compound	space group	system	theory	remark	result
ReNd₃O₇ (001) surface	Cmcm	terminated by a half layer of NdRe over 2 O	DFT-r2SCAN	-	specific surface energy 1.3 J m-2
ZrO2	P42/nmc	interstitial Ni	DFT-HSE06	further charges may be stable	luminescence band width at 300 K for capture of a hole by the defect with charge +1 0.74 eV
h-BN	P63/mmc	Mg on B's site next to Mg on B's site	DFT-HSE06	Mg_B–Mg_B can rearrange into a lower defect	(0/2-) charge transition level above the VBM 3.00 eV; (0/2-) charge transition level below the CBM 2.55 eV
Al₁₃Os₄ (010) surface	C2/m	terminated by Al13Os4 over Al13Os4	DFT-r2SCAN	-	workfunction 4.6 eV
molybdenite (MoS₂)	P6₃/mmc	F-N pair (F_S–N_S)	DFT-HSE06	-	(0/-) charge transition level above the VBM 1.11 eV; (0/-) charge transition level below the CBM 0.32 eV
IrLaGe₃ (001) surface	I4mm	terminated by a half layer of Ge over 2 Ge and, on the other side, terminated by a half layer of Ge over La	DFT-r2SCAN	-	mean E_surf 1.55 J m-2; directionally averaged mean tensile surface stress f 1.4 N/m
V5Si3	P63/mcm	(0001) surface, ending in 2 V over V3Si3	DFT-r2SCAN	-	workfunction 3.4 eV
CdCuF₄ (101) surface	I4/mcm	terminated by F over Cu, from the bulk band edges	DFT-r2SCAN	-	VBM depth below vacuum 7.6 eV
ScInS3	Cmc21	-	r2SCAN+rVV10	-	energy per unit area required to peel a layer from the bulk 17.8 meV Å⁻²; per-atom exfoliation energy 44 meV atom⁻¹; ionization potential (IP) of the isolated layer 6.89 eV; 1L electron affinity 4.52 eV
Zr₆Rb₄CCl₁₈ (010) surface	C2/m	terminated by Cl over 2 Cl, from the bulk band edges	r2SCAN+rVV10	-	conduction band minimum below the vacuum level 3.5 eV
Sr₀.₆₂₅Ca₀.₃₇₅V₃O₇	Pnma	random solid solution	r2SCAN+U	-	E_mix 2.6 meV atom⁻¹; regular solution parameter Ω 0.120 eV per shared site; net spin magnetization 0.00 μB/atom; ρ 3.77 g/cc; excess volume over the linear Vegard interpolation between end members -0.5 %
Sr₂SiO₄ (011) surface	Fddd	terminated by Sr over O	DFT-r2SCAN	-	specific surface energy 0.9 J m-2
GaN	-	In-F pair (In_Ga–Fᵢ)	DFT-HSE06	In_Ga–F_i(+1) is lower with its parts further apart; In_Ga–F_i can rearrange into a lower defect; the host may rearrange around In_Ga–F_i(+1); F_i can rearrange into a lower defect	association energy (p-type limit, E_F = E_v, isolated defects minus complex) -0.10 eV
HfGeS (101) surface	P4/nmm	terminated by S over Ge	DFT-r2SCAN	-	change in distance of the outermost S atoms from the slab midplane on relaxation -0.06 Å
ZnNiP4O12	C2/c	(100) surface, ending in O (out of PO) over half a plane of Ni, O, P (out of PO) and O, from the bulk band edges	r2SCAN+U	-	VBM depth below vacuum 9.0 eV
alpha-V₂Zn₂O₇	-	Li-on-Zn substitution (Li_Zn), in the growth limit that most favours this defect	r2SCAN with HSE06 band edges	further charges may be stable	defect formation enthalpy with the Fermi energy at midgap 0.69 eV
NaI	-	Na migration by the vacancy mechanism, rock-salt, charge -1	RPA+ on r2SCAN's orbitals	-	activation energy for one nearest-neighbor hop (4.57 Å) 0.53 eV
BaGeF₆ (101̄0) surface	R3̄m	terminated by F (out of 3 F) over 2 F (out of 3 F) and BaGe	DFT-r2SCAN	-	change in distance of the outermost F atoms from the slab midplane on relaxation -0.05 Å
Ge₈Te₇Se (112̄0) surface	R3m	terminated by a half layer of Ge₂Te₄ over Ge, from the bulk band edges	DFT-HSE06	-	conduction band minimum below the vacuum level 4.0 eV
ZnRb₂Br₄ (010) surface	Pnma	terminated by Br over Rb₂ZnBr₂, from the bulk band edges	DFT-HSE06	-	VBM depth below vacuum 7.4 eV
MgZnO2	P3m1	(10-10) surface, ending in MgO over ZnO, from the bulk band edges	DFT-HSE06	-	VBM depth below vacuum 6.1 eV
3C-SiC	F4̄3m	Co-on-C substitution (Co_C)	r2SCAN with HSE06 band edges	further charges may be stable	photoluminescence linewidth at 300 K for recombination of a conduction-band electron with the defect in charge state +2 0.41 eV
Mg₅BaAs₄	P3̄m1	Cr-on-Mg substitution (Cr_Mg), crystallographic site 2d, x/a = 1/3, y/b = 2/3, z/c = 0.21	r2SCAN with HSE06 band edges	-	no-phonon line energy for hole trapping by the defect in charge state -1 0.85 eV; reorganization energy for hole capture by the q = -1 defect 0.28 eV; mean phonon energy E_ph for capture of a hole by the -1 charge state 23 meV; lower bound on the Huang–Rhys factor S for hole capture in charge state -1 12.0; classical barrier for nonradiative hole capture in charge state -1 0.29 eV; photoluminescence peak energy for radiative recombination of a valence-band hole with the defect in charge state -1 0.57 eV
NiLa₂Ba₂Te₂O₁₂ (101̄7) surface	R3̄	terminated by O over O, a half layer of Ni, BaLa, TeO, O and O, from the bulk band edges	r2SCAN+U	-	VBM depth below vacuum 6.0 eV
ZnMg₃Te₄	P4̄3m	interstitial H atom (Hᵢ), in the growth limit that most favours this defect	r2SCAN+rVV10 with HSE06 band edges	-	formation energy E_f of the defect with charge +1 for a Fermi level at the top of the valence band 0.69 eV; formation energy E_f of the defect with charge -1 for a Fermi level at the top of the valence band 3.30 eV
2H-Si	-	interstitial Li atom (Liᵢ), in the growth limit that most favours this defect	r2SCAN with HSE06 band edges	-	defect formation enthalpy with the Fermi energy at midgap 0.44 eV
NdFe4Al8	I4/mmm	(110) surface, ending in half a plane of Al over 2 Al and 2 Fe	DFT-r2SCAN	-	workfunction 4.2 eV
Mo₂N	I4₁/amd	dilute solid solution of selenium	DFT-r2SCAN	it replaces Mo	dissolution enthalpy under solute-saturated conditions 2.59 eV; solute-induced volume change 8.1 Å³ per solute atom
Bi₂BaSe₄ (130) surface	Cmcm	terminated by BaSe over 2 Se	r2SCAN+rVV10	-	specific surface energy 0.4 J m-2
c-In₂O₃	-	Na-on-In substitution (Na_In), on the 24d position, fractional coordinates 0.28, 0, 0.25	DD-RSH-CAM	further charges may be stable	(2+/+) charge transition level above the VBM 1.27 eV; (2+/+) charge transition level below the CBM 2.43 eV; (+/0) charge transition level above the VBM 2.10 eV; (+/0) charge transition level below the CBM 1.59 eV; (0/-) charge transition level above the VBM 2.31 eV; (0/-) charge transition level below the CBM 1.39 eV
Nb₅Se₄ (310) surface	I4/m	terminated by Se over Nb, Se and Nb	DFT-r2SCAN	-	average surface stress (f_xx + f_yy)/2 (positive in tension) 0.2 N/m
BaAl4O7	Pmn21	(010) surface, ending in 2 O over BaAl2, from the bulk band edges	DFT-HSE06	-	VBM depth below vacuum 8.1 eV